Computed values

Q: What does AMSET (on r²SCAN's bands) give for GaAlTeS2 (Cmc21)?
A: The mobility of electrons in the cell is 98.3 cm²/(V s) and the mobility of holes in the cell is 59.3 cm²/(V s).

Q: What does AMSET (on r²SCAN's bands) give for copper zinc silicon sulfide (Pmn21)?
A: The mobility of electrons in the cell is 265.7 cm²/(V s) and the mobility of holes in the cell is 31.7 cm²/(V s).

Q: What does AMSET (on r²SCAN's bands) give for Bi3InSe6 (R3m)?
A: The mobility of electrons in the cell is 175.3 cm²/(V s) and the mobility of holes in the cell is 56.6 cm²/(V s).

Q: What does AMSET (on r²SCAN's bands) give for Hg2BeTe3 (Imm2) (light: lamp, lifetime: 1, gap: HSE06, bands: semilocal)?
A: The mobility of electrons in the cell is 1121.0 cm²/(V s) and the mobility of holes in the cell is 132.8 cm²/(V s).